Simulation summary

Cr2 F3 H2 in C2/c, No. 15; r2SCAN; density: 3.78 g/cm3; energy relative to competing phases: 140 meV atom⁻¹; cohesive energy per atom: 3.68 eV atom⁻¹; total DOS at the Fermi energy: 0.08 per eV per atom